First-principles data

According to PBEsol0, trigonal Ga3Al3As2PSb3 [P31c] (remark: doubtful: it includes the strain energy of another functional's geometry) has a total energy with respect to the P31m configuration with 67% unlike-atom pairs of 0.867 meV/atom.
At the PBE0 level, trigonal Mg3SiGe2N6 [P31c] (remark: doubtful: it includes the strain energy of another functional's geometry) shows a total energy with respect to the P31m configuration with 67% unlike-atom pairs of 2.919 meV/atom.